DFT results

Li3NpN3 (Pm-3m, No. 221) was studied in r²SCAN, where its density equals 6.20 g/cm³ and its cohesive energy equals 4.43 eV/atom.
Within r²SCAN, AlGeS (R-3m, No. 166) is found to have a density of 3.20 g/cm³, an energy above competing phases of 61 meV/atom and a cohesive energy of 4.14 eV/atom.
AgBiTe2 (Fd-3m, No. 227) was studied in r²SCAN+rVV10, where its density equals 8.18 g/cm³, its energy above competing phases equals 13 meV/atom and its cohesive energy equals 2.87 eV/atom. When AgBiTe2 (phase not stated) is measured, the density is 8.14 g/cm³ (X-ray density).
Within GGA-PBE, Nb5SiB4 (Pmmn) is found to have a density of 7.22 g/cm³, an energy above competing phases of 79 meV/atom, a cohesive energy of 7.14 eV/atom and a states at Fermi level of 0.30 per eV per atom.
CsInBr4 (P4/n) was studied in r²SCAN+rVV10, where its density equals 4.41 g/cm³, its energy above competing phases equals 26 meV/atom and its cohesive energy equals 2.95 eV/atom.
Within r²SCAN+U, Ni2(BO3)(NO3) (R32, No. 155) is found to have a density of 4.16 g/cm³ and an energy above competing phases of 27 meV/atom.
Within r²SCAN+rVV10, Tl2PdI2Br4 (I4/mmm, No. 139) is found to have a density of 6.31 g/cm³, an energy above competing phases of 26 meV/atom and a cohesive energy of 2.56 eV/atom.
CdSiP2 (I-42d) was studied in r²SCAN+rVV10, where its density equals 3.99 g/cm³, its energy above competing phases equals -121 meV/atom and its cohesive energy equals 3.59 eV/atom. Experimentally, it has a density of 3.997 g/cm³ (chalcopyrite, X-ray).
MgAg3Al2 (P-3m1, No. 164) (non-spin-polarized) was studied in r²SCAN, where its density equals 6.71 g/cm³, its cohesive energy equals 3.00 eV/atom and its states at Fermi level equals 0.19 per eV per atom.
LaAgSn (P63mc, No. 186) was studied in r²SCAN, where its density equals 7.55 g/cm³, its energy above competing phases equals -65 meV/atom, its cohesive energy equals 4.08 eV/atom and its states at Fermi level equals 0.08 per eV per atom.
Within GGA-PBEsol, KMgAlH6 (I4/mmm, No. 139) is found to have a density of 1.53 g/cm³.
Within r²SCAN+rVV10, CsCd4Bi3 (P4/mmm) is found to have a density of 7.58 g/cm³, an energy above competing phases of 15 meV/atom, a cohesive energy of 1.90 eV/atom and a states at Fermi level of 0.10 per eV per atom.